DFT results

| Formula | Space group | Case | Method | E_surf [J/m2] |
|---|---|---|---|---|
| Al2SiS | I-42d | (101) surface | r2SCAN+rVV10 | 1.0 |